Computed values

DFT (r2SCAN) predicts that Ga1 In2 N5 Y2 (R-3m, No. 166) has a computed smallest direct gap of 1.800 eV.